DFT results

C2H3N3O5SZn2 in Pnma was studied in r2SCAN+rVV10, where its average Zn Bader charge equals 1.39 e, its average C Bader charge equals 1.10 e, its average O Bader charge equals -1.39 e, its average N Bader charge equals -1.01 e, its average H Bader charge equals 0.31 e and its average S Bader charge equals 4.07 e.
pyrochlore Ca2Nb2O7 was studied in r2SCAN meta-GGA, where its average Ca Bader charge equals 1.61 e, its average Nb Bader charge equals 2.93 e and its average O Bader charge equals -1.30 e.
Within r2SCAN meta-GGA, Ba3Ga2Sn7 in P2/m is found to have an average Ba Bader charge of 1.21 e, an average Ga Bader charge of -0.22 e and an average Sn Bader charge of -0.46 e.
Rb3B6O10Br in R3m was studied in r2SCAN meta-GGA, where its average Rb Bader charge equals 0.87 e, its average B Bader charge equals 2.43 e, its average O Bader charge equals -1.64 e and its average Br Bader charge equals -0.81 e.
TiGe2O6 in C2/c was studied in r2SCAN meta-GGA, where its average Ti Bader charge equals 2.39 e, its average Ge Bader charge equals 2.55 e and its average O Bader charge equals -1.25 e.
Within r2SCAN+rVV10, TiSe2I2 in P-1 is found to have an average Ti Bader charge of 1.64 e, an average Se Bader charge of -0.34 e and an average I Bader charge of -0.47 e.
Within r2SCAN meta-GGA, Ca2TaIr4Ge3 in P-4m2 is found to have an average Ca Bader charge of 1.43 e, an average Ta Bader charge of 1.40 e, an average Ir Bader charge of -1.22 e and an average Ge Bader charge of 0.21 e.
Within r2SCAN+rVV10, C9H6Br2Cl2N4O2 in P-1 is found to have an average C Bader charge of 0.61 e, an average H Bader charge of 0.43 e, an average O Bader charge of -1.20 e, an average N Bader charge of -1.32 e, an average Br Bader charge of 0.05 e and an average Cl Bader charge of -0.26 e.
Within r2SCAN meta-GGA, Rh3Pt5 in P4/mmm is found to have an average Rh Bader charge of 0.23 e and an average Pt Bader charge of -0.14 e.
C15H9ClO in P2_1 was studied in r2SCAN+rVV10, where its average C Bader charge equals 0.05 e, its average H Bader charge equals 0.08 e, its average O Bader charge equals -1.18 e and its average Cl Bader charge equals -0.26 e.
Pd2OF2 in I41/amd was studied in r2SCAN meta-GGA, where its average Pd Bader charge equals 1.04 e, its average O Bader charge equals -0.88 e and its average F Bader charge equals -0.61 e.
Within r2SCAN+rVV10, C6H4N4O2Zn in P2_12_12_1 is found to have an average Zn Bader charge of 1.34 e, an average C Bader charge of 0.47 e, an average O Bader charge of -1.27 e, an average N Bader charge of -0.51 e and an average H Bader charge of 0.11 e.
MnPd3 in Fm-3m was studied in r2SCAN meta-GGA, where its average Mn Bader charge equals 0.95 e and its average Pd Bader charge equals -0.32 e.
Within r2SCAN meta-GGA, CuAg2Ga8 in Immm is found to have an average Cu Bader charge of -0.43 e, an average Ag Bader charge of -0.31 e and an average Ga Bader charge of 0.13 e.
Within r2SCAN+rVV10, Sr2Pd3PtBi4 in P-4m2 is found to have an average Sr Bader charge of 1.44 e, an average Pd Bader charge of -0.68 e, an average Pt Bader charge of -1.00 e and an average Bi Bader charge of 0.04 e.
Within r2SCAN meta-GGA, Mg3NbCo8 in P3m1 is found to have an average Mg Bader charge of 1.58 e, an average Nb Bader charge of 0.88 e and an average Co Bader charge of -0.70 e.
BaSrHg4 in P6/mmm was studied in r2SCAN meta-GGA, where its average Ba Bader charge equals 1.31 e, its average Sr Bader charge equals 1.41 e and its average Hg Bader charge equals -0.68 e.
Ta5Mo4Rh in P4/mmm was studied in r2SCAN meta-GGA, where its average Ta Bader charge equals 0.71 e, its average Mo Bader charge equals -0.57 e and its average Rh Bader charge equals -1.28 e.
Zr2ZnP in P2_1/m was studied in r2SCAN meta-GGA, where its average Zr Bader charge equals 1.36 e, its average Zn Bader charge equals -0.98 e and its average P Bader charge equals -1.75 e.
Co2Pd9Pt in P4/mmm was studied in r2SCAN meta-GGA, where its average Co Bader charge equals 0.61 e, its average Pd Bader charge equals -0.11 e and its average Pt Bader charge equals -0.25 e.
Within r2SCAN+rVV10, CdRuCl6 in C2/m is found to have an average Cd Bader charge of 1.22 e, an average Ru Bader charge of 1.41 e and an average Cl Bader charge of -0.44 e.
Within r2SCAN meta-GGA, Y5NiZn4 in P4/mmm is found to have an average Y Bader charge of 1.48 e, an average Ni Bader charge of -1.67 e and an average Zn Bader charge of -1.43 e.
Within r2SCAN meta-GGA, Sc6GaSb2 in P-62m is found to have an average Sc Bader charge of 1.25 e, an average Ga Bader charge of -2.90 e and an average Sb Bader charge of -2.30 e.
Within r2SCAN meta-GGA, Ba2Ag5Zn3 in P-4m2 is found to have an average Ba Bader charge of 1.29 e, an average Ag Bader charge of -0.41 e and an average Zn Bader charge of -0.18 e.